According to RPBE + Boltzmann transport, CaCu$_2$Ge$_2$ in I4/mmm, tetragonal (remark: the same calculation in r2SCAN missed its lab check) has an electron mean free path λ along a at 295 K, from the ρλ product and the phonon-limited resistivity of 10.8 nm, a c-axis electron mean free path at 295 K, ρλ/ρ$_{ph}$ of 12.6 nm, a current-weighted electron mean free path along the a axis at 295 K of 11.4 nm and a current-weighted electron MFP along c at 295 K of 12.7 nm.
At the r2SCAN meta-GGA level, an O vacancy holding one H in amorphous InGaZnO4 of low density (5.53 g/cm³) (charge 0, with H bonded to Zn at 1.64 Å, In at 2.01 Å, and 2.74 Å from the nearest O) (remark: a learned potential made the glass) shows a net atomic charge of H from Bader analysis of -0.35 e.
At the transition-state theory on r²SCAN+rVV10 level, one H2O molecule in carbon-doped oxide (SiCOH) with one CH3 per Si (amorphous Si$_{22}$C$_{22}$O$_{33}$H$_{66}$ model) (single-cell bottleneck, center-to-nearest-atom distance 1.62 Å in the pristine glass, closest approach 1.94 Å between H and O) (remark: not checked against measurements; the glass is a bond-switching model; may hold only below about 10^4 Pa; uncertain by an order of magnitude or more; a real film may be far more permeable) shows a log10 of that cell's dilute-gas permeability in mol/(m s Pa) at 25 °C of -13.4.
At the PW6B95-D3(BJ)//ωB97X-D3(BJ) level, the gas-phase oxidative addition PtCl2(CO) + H2O → PtH(OH)Cl2(CO) (remark: the same calculation in ωB97M-V missed its lab check on transition metals' reaction enthalpies) shows a 298 K reaction enthalpy of 61.4 kJ mol⁻¹.
At the optB88-vdW//r²SCAN+rVV10 level, the reaction N-H* + HBpin → N-B(pin)* + H2 (HBpin = pinacolborane) on amorphous Si$_3$N$_4$ surface with 4.3 NH$_2$ nm⁻² and 4.3 NH nm⁻² (1.16 nm² supercell) (remark: not checked against measurements; its edge-sharing tetrahedra may be unusually reactive; one patch of a glass that a learned potential made; the slab has a lower form) shows an energy change of reaction from isolated reactants to adsorbed products of -1.33 eV, a reaction energy to the fully separated products, referenced to the separated reactants of -1.24 eV, a ΔE, separated reactants → separated products, annealed surface of -1.33 eV and a gaseous product desorption energy of 0.09 eV.
According to r²SCAN+rVV10, the reaction Si-O + HF → Si-F + H-O of one molecule with one Si-O bond in amorphous-phase Si$_4$O$_5$N$_2$ (scission of one 1.64 Å bond chosen for its low-lying transition state, with 3 O and 1 N around the attacked silicon and 2 Si subtending 125° at the leaving oxygen) (remark: this method missed its lab check on reaction energies; a learned potential made the glass; the attacked bond doesn't fully break) has a reaction energy ΔE referenced to the isolated molecule and the bare glass, negative if favorable of -0.51 eV.
According to HSE06 on r²SCAN geometries, an O atom (bonded to 3 In and 1 Zn; to 2 In and 1 Zn without the defect; 2.79 Å from the defect) at interstitial H (charge -1; as a hydroxyl; nearest metals Zn at 2.1 Å, In at 2.4 Å, Zn at 2.5 Å, Zn at 2.6 Å and Zn at 2.9 Å) in a-In–Ga–Zn–O with cation ratio In:Ga:Zn = 5:1:6 (remark: such values missed their lab check; a learned potential made the glass; the structure isn't a minimum in HSE06; it may ionize in a larger cell; metals trap two of the electrons, and in HSE06 such forms are almost never as stable as charge +1; includes a lasting rearrangement of the glass) has a ¹⁷O quadrupolar coupling constant C_Q of -1.62 MHz.
At the optB86b-vdW on r²SCAN geometries level, vacancy-mediated Ru diffusion in TaN (tantalum nitride) in P$\bar{6}$m2, hexagonal (substituting for Ta, as a complex with a vacant Ta site) (remark: the same calculation in r2SCAN missed its lab check) shows an activation energy for diffusion with a frozen-in vacancy concentration of 2.50 eV.
According to DFT (PBEsol), the band of the O-H stretch of weakly hydrogen-bonded OH bonded to Si (the higher in wavenumber of 2 such; one mode per cell) at the reacting site before the step O-MoCl4* + H2O → O-MoCl3(OH)* + HCl (earlier: MoCl5 binds at O-H and loses Cl as HCl) on α-cristobalite SiO2(101) with 4.9 single silanols per nm² (1.6 nm² cell) has a d$_{avg}$ of the bonds involved in the stretching mode of 0.985 Å.
According to CCSD(T)//ωB97X-D3(BJ), the gas-phase dissociative electron attachment e⁻ + AlHMeCl → AlMeCl + H⁻ (remark: not checked against measurements) has a thermodynamic energy threshold E$_{thr}$ at 0 K of 2.87 eV.
At the B2GP-PLYP-D3(BJ)//ωB97X-D3(BJ) level, gaseous FeBr(CO)4 (name: bromotetracarbonyliron) (remark: not checked against measurements; the double hybrid and the other functionals disagree) shows a vertical electron affinity of 3.12 eV, an adiabatic electron affinity (EA_a) of 3.92 eV and a vertical photodetachment energy of the anion of 4.58 eV.
According to ωB97M-V//ωB97X-D3(BJ), the reaction CF$_2$BrI(g) → CF$_2$Br(g) + I(g) (remark: not checked against measurements) has a BDE(0 K) of 2.02 eV.